Relaxed structures from a DFT study of the reaction Si2Cl6(g) + H* → SiCl3* + SiHCl3(g) (exchange with a surface group; the two bonds swap partners) at a surface Ge atom on H-covered Ge(111)

They can include metastable forms and reference structures, such as a clean host or a free molecule. Learned potentials proposed many of the starting structures, and made any amorphous part.

A slab (Cl6Ge72H18Si2), relaxed in r2SCAN+rVV10 with the first 27 atoms held:
98
Lattice="12.0007 0 0 -6.0004 10.3929 0 0 0 32.5" pbc="T T F"
H 0 0 6
H 4 0 6
H 8.001 0 6
H -2 3.464 6
H 2 3.464 6
H 6 3.464 6
H -4 6.929 6
H 0 6.929 6
H 4 6.929 6
Ge 0 0 7.54
Ge 4 0 7.54
Ge 8.001 0 7.54
Ge -2 3.464 7.54
Ge 2 3.464 7.54
Ge 6 3.464 7.54
Ge -4 6.929 7.54
Ge 0 6.929 7.54
Ge 4 6.929 7.54
Ge 0 2.309 8.357
Ge 4 2.309 8.357
Ge 8.001 2.309 8.357
Ge -2 5.774 8.357
Ge 2 5.774 8.357
Ge 6 5.774 8.357
Ge -4 9.238 8.357
Ge 0 9.238 8.357
Ge 4 9.238 8.357
Ge 0.002 2.31 10.793
Ge 4.003 2.311 10.793
Ge 8.003 2.308 10.792
Ge -1.997 5.77 10.794
Ge 2.003 5.772 10.795
Ge 6.002 5.77 10.794
Ge -3.998 9.236 10.796
Ge 0.003 9.236 10.795
Ge 4.002 9.236 10.795
Ge 2.004 1.155 11.606
Ge 6.004 1.154 11.608
Ge 10.005 1.154 11.607
Ge 0.005 4.618 11.617
Ge 4.003 4.618 11.617
Ge 8.004 4.616 11.613
Ge -1.995 8.078 11.61
Ge 2.004 8.079 11.616
Ge 6.003 8.078 11.61
Ge 2.006 1.156 14.05
Ge 6.005 1.154 14.052
Ge 10.008 1.154 14.051
Ge 0.008 4.617 14.065
Ge 4.005 4.617 14.066
Ge 8.006 4.613 14.06
Ge -1.993 8.073 14.055
Ge 2.006 8.078 14.064
Ge 6.005 8.073 14.055
Ge 8.008 0 14.863
Ge -1.991 3.46 14.88
Ge 2.008 3.46 14.886
Ge 6.007 3.46 14.88
Ge -3.993 6.922 14.875
Ge 0.008 6.925 14.89
Ge 4.008 6.925 14.891
Ge -5.99 10.385 14.854
Ge -1.995 10.385 14.855
Ge 8.009 0.004 17.299
Ge -1.989 3.459 17.322
Ge 2.009 3.456 17.333
Ge 6.008 3.459 17.324
Ge -3.992 6.918 17.317
Ge 0.008 6.927 17.338
Ge 4.011 6.926 17.339
Ge -5.987 10.382 17.286
Ge -1.996 10.382 17.288
Ge 0.009 2.286 18.089
Ge 4.013 2.286 18.089
Ge 8.012 2.304 18.101
Ge -1.992 5.767 18.111
Ge 2.01 5.767 18.113
Ge 6.013 5.767 18.113
Ge -3.99 9.231 18.086
Ge 0.009 9.25 18.084
Ge 4.012 9.249 18.083
H 0.004 2.226 19.627
H 4.022 2.228 19.627
H 8.015 2.291 19.643
H -3.988 9.246 19.628
H 0.003 9.307 19.622
H 4.023 9.306 19.621
H -2.005 5.763 19.652
H 2.012 5.762 19.656
H 6.033 5.764 19.654
Cl 0.136 4.096 21.807
Cl 3.889 4.115 21.799
Cl 0.122 7.409 21.786
Cl 3.876 7.428 21.794
Si 0.827 5.761 22.749
Si 3.184 5.77 22.749
Cl 0.148 5.772 24.666
Cl 3.863 5.775 24.666

A slab (Cl6Ge72H18Si2), relaxed in r2SCAN+rVV10 with the first 27 atoms held:
98
Lattice="12.0007 0 0 -6.0004 10.3929 0 0 0 32.5" pbc="T T F"
H 0 0 6
H 4 0 6
H 8.001 0 6
H -2 3.464 6
H 2 3.464 6
H 6 3.464 6
H -4 6.929 6
H 0 6.929 6
H 4 6.929 6
Ge 0 0 7.54
Ge 4 0 7.54
Ge 8.001 0 7.54
Ge -2 3.464 7.54
Ge 2 3.464 7.54
Ge 6 3.464 7.54
Ge -4 6.929 7.54
Ge 0 6.929 7.54
Ge 4 6.929 7.54
Ge 0 2.309 8.357
Ge 4 2.309 8.357
Ge 8.001 2.309 8.357
Ge -2 5.774 8.357
Ge 2 5.774 8.357
Ge 6 5.774 8.357
Ge -4 9.238 8.357
Ge 0 9.238 8.357
Ge 4 9.238 8.357
Ge 0.002 2.309 10.794
Ge 4.003 2.308 10.795
Ge 8.003 2.308 10.794
Ge -1.997 5.771 10.794
Ge 2.003 5.772 10.795
Ge 6.003 5.772 10.795
Ge -3.997 9.236 10.794
Ge 0.003 9.237 10.794
Ge 4.002 9.237 10.795
Ge 2.003 1.152 11.609
Ge 6.005 1.153 11.611
Ge 10.004 1.153 11.613
Ge 0.004 4.617 11.614
Ge 4.005 4.617 11.613
Ge 8.005 4.616 11.612
Ge -1.994 8.08 11.609
Ge 2.004 8.081 11.614
Ge 6.004 8.082 11.609
Ge 2.004 1.151 14.053
Ge 6.008 1.152 14.057
Ge 10.006 1.152 14.059
Ge 0.006 4.617 14.061
Ge 4.007 4.615 14.06
Ge 8.007 4.615 14.059
Ge -1.991 8.078 14.053
Ge 2.006 8.08 14.061
Ge 6.006 8.081 14.054
Ge -1.992 3.461 14.88
Ge 2.008 3.457 14.875
Ge 6.008 3.46 14.879
Ge -3.992 6.926 14.867
Ge 0.008 6.925 14.884
Ge 4.01 6.925 14.875
Ge -5.994 10.388 14.876
Ge -1.994 10.388 14.863
Ge 2.008 10.389 14.878
Ge -1.99 3.461 17.323
Ge 2.009 3.455 17.316
Ge 6.01 3.46 17.322
Ge -3.989 6.926 17.304
Ge 0.011 6.925 17.328
Ge 4.013 6.923 17.316
Ge -5.993 10.387 17.317
Ge -1.995 10.387 17.299
Ge 2.009 10.389 17.32
Ge 0.011 2.302 18.103
Ge 4.01 2.296 18.093
Ge 8.012 2.304 18.105
Ge -1.994 5.772 18.1
Ge 2.017 5.763 18.092
Ge 6.018 5.772 18.096
Ge -3.989 9.232 18.093
Ge 0.003 9.24 18.095
Ge 4.009 9.23 18.102
H 0.017 2.294 19.645
H 4.009 2.267 19.634
H 8.013 2.303 19.648
H 2.038 5.747 19.628
H -2.013 5.78 19.641
H 6.04 5.787 19.636
H -3.978 9.229 19.635
H 4.014 9.226 19.645
H -0.02 9.266 19.635
Cl 4.134 4.519 21.71
Cl 1.488 7.809 21.814
Cl 0.064 4.793 21.852
Si 1.185 6.122 22.912
Si 3.242 5.158 23.423
Cl 4.421 6.542 24.333
Cl 0.22 6.603 24.636
Cl 2.95 3.577 24.668

A slab (Cl3Ge72H17Si), relaxed in r2SCAN+rVV10 with the first 27 atoms held:
93
Lattice="12.0007 0 0 -6.0004 10.3929 0 0 0 32.5" pbc="T T F"
H 0 0 6
H 4 0 6
H 8.001 0 6
H -2 3.464 6
H 2 3.464 6
H 6 3.464 6
H -4 6.929 6
H 0 6.929 6
H 4 6.929 6
Ge 0 0 7.54
Ge 4 0 7.54
Ge 8.001 0 7.54
Ge -2 3.464 7.54
Ge 2 3.464 7.54
Ge 6 3.464 7.54
Ge -4 6.929 7.54
Ge 0 6.929 7.54
Ge 4 6.929 7.54
Ge 0 2.309 8.357
Ge 4 2.309 8.357
Ge 8.001 2.309 8.357
Ge -2 5.774 8.357
Ge 2 5.774 8.357
Ge 6 5.774 8.357
Ge -4 9.238 8.357
Ge 0 9.238 8.357
Ge 4 9.238 8.357
Ge 0 2.31 10.794
Ge 4.005 2.31 10.794
Ge 8.003 2.308 10.791
Ge -1.997 5.77 10.794
Ge 2.003 5.772 10.797
Ge 6.002 5.77 10.794
Ge -3.998 9.237 10.795
Ge 0.005 9.238 10.794
Ge 4 9.238 10.794
Ge 2.004 1.156 11.604
Ge 6.007 1.154 11.611
Ge 10.002 1.154 11.611
Ge 0.005 4.617 11.618
Ge 4.004 4.617 11.618
Ge 8.005 4.614 11.611
Ge -1.992 8.079 11.604
Ge 2.004 8.08 11.618
Ge 6.001 8.079 11.604
Ge 2.006 1.156 14.047
Ge -1.99 8.078 14.046
Ge 6.003 8.077 14.047
Ge 6.01 1.153 14.057
Ge 10.003 1.153 14.057
Ge 0.006 4.615 14.068
Ge 4.007 4.615 14.068
Ge 8.007 4.612 14.057
Ge 2.007 8.08 14.068
Ge -3.992 6.926 14.85
Ge -5.991 10.387 14.85
Ge -1.994 10.388 14.85
Ge -1.993 3.459 14.885
Ge 2.008 3.459 14.887
Ge 6.009 3.459 14.885
Ge 0.007 6.925 14.886
Ge 4.009 6.924 14.888
Ge 2.008 10.389 14.885
Ge 2.01 3.441 17.337
Ge -1.99 3.458 17.329
Ge 6.012 3.458 17.33
Ge -3.991 6.929 17.28
Ge -0.006 6.933 17.336
Ge 4.026 6.931 17.338
Ge -5.986 10.385 17.28
Ge -1.996 10.385 17.28
Ge 2.01 10.387 17.33
Ge 0.005 2.282 18.101
Ge 4.019 2.283 18.101
Ge 8.013 2.302 18.111
Ge -2.01 5.772 18.099
Ge 2.01 5.768 18.095
Ge 6.034 5.771 18.102
Ge -3.989 9.232 18.073
Ge -0.004 9.249 18.101
Ge 4.025 9.247 18.101
H 0.003 2.216 19.638
H 4.026 2.218 19.638
H -2.064 5.8 19.636
H 6.097 5.799 19.638
H -3.987 9.231 19.614
H -0.057 9.284 19.637
H 4.081 9.281 19.637
H 8.015 2.301 19.653
Si 2.013 5.766 20.469
Cl 0.369 4.804 21.226
Cl 3.671 4.821 21.22
Cl 2.005 7.672 21.223
